First-principles data

compound & symmetry & case & expt. & method & remark & highest optical phonon frequency at Γ [cm⁻¹] \\
\hline
AtBa2CsO6 & R-3, no. 148 & - & - & BEEF-vdW & without LO-TO splitting & 597 \\
GeSn3Ta4 & Cm, no. 8 & - & - & HSE06 & without LO-TO splitting & 230 \\
GeO4Sn & I-4m2, no. 119 & ε_biax = -1% in the (001) plane & - & PBEsol & without LO-TO splitting & 805 \\
CaCuF6 & R-3 & -1.6% biaxial strain in the (0001) plane & - & PBEsol & without LO-TO splitting & 556 \\
Cd3Hg2MgTe6 & P3m1, no. 156 & +3.6% [1-100] uniaxial strain & - & PBEsol & doubtful: differences from other cells or methods may come from unequal k-meshes, smearings or other settings; without LO-TO splitting & 254 \\
Co2FeGa & Fm-3m, no. 225 & - & - & LDA & without LO-TO splitting & 273 \\
GeLaMn & P4/nmm, no. 129 & - & - & SevenNet-0 (machine-learned potential) & without LO-TO splitting & 222 \\
NiRuSr & Imma, no. 74 & - & - & PBEsol & without LO-TO splitting & 230 \\
AuGaNi2 & P4/mmm, no. 123 & ε_biax = -2.4% in the (001) plane & - & HSE06 & without LO-TO splitting & 247 \\
CdIn2SiN4 & I-42m & at 10 GPa & - & MACE-MPA-0 (machine-learned potential) & without LO-TO splitting & 787 \\
Ag2GeNiS4 & I-4, no. 82 & - & - & PET-OMat-S (machine-learned potential) & without LO-TO splitting & 327 \\
SbSc2Te & P4/mmm, no. 123 & - & - & PET-OMAD-S (machine-learned potential) & without LO-TO splitting & 230 \\
CaCu2PSi & I4mm, no. 107 & - & - & HSE06 & without LO-TO splitting & 452 \\
Be2S3Te2Zn3 & R3m, no. 160 & - & - & PBEsol & without LO-TO splitting & 601 \\
FeMnNi & I4mm & - & - & PBEsol & doubtful; without LO-TO splitting & 283 \\
Mo6Ta4TiZr & C2/m, no. 12 & - & - & PET-OMat-S (machine-learned potential) & without LO-TO splitting & 243 \\
Ge2MoSi2W & Amm2, no. 38 & - & - & PBEsol & without LO-TO splitting & 377 \\
YOs2Al2B & P4/mmm & - & - & HSE06 & without LO-TO splitting & 643 \\
BaZn2O3 & Immm & - & - & PBEsol & without LO-TO splitting & 551 \\
Cd3STe3Zn & R3m, no. 160 & +3% biaxial strain parallel to (11-20), zero out-of-plane strain & - & Stillinger-Weber (force field) & without LO-TO splitting & 327 \\
RuO2 & P42/mnm & +1.5% biaxial strain in the (110) plane & unstrained RuO2 (rutile, P42/mnm): highest zone-centre phonon = 716 cm⁻¹ (single crystal, B2g, highest of Raman-active modes only, Raman scattering) & GFN1-xTB (tight binding) & without LO-TO splitting & 544 \\
Au2GaSnSr & Imm2, no. 44 & - & - & PET-MAD-S 1.6 (machine-learned potential) & without LO-TO splitting & 204 \\
Ge7SiSn4 & P3m1, no. 156 & - & - & PBEsol & without LO-TO splitting & 351 \\
BBaNaO3 & C2/m, no. 12 & - & - & r²SCAN+D3(BJ) & without LO-TO splitting & 1237 \\